{"formula": "Mg4CuIn", "sg": "C2/c", "case": "(010) surface, 12.4 Å film", "xc": "DFT (PBEsol)", "N(E) within ~0.2 eV of EF [states/eV per atom]": 0.425}
{"formula": "Hf2CuGe(1 0 0)", "sg": "No. 11", "case": "film thickness 9.9 Å", "xc": "r2SCAN meta-GGA", "N(E) within ~0.2 eV of EF [states/eV per atom]": 0.488}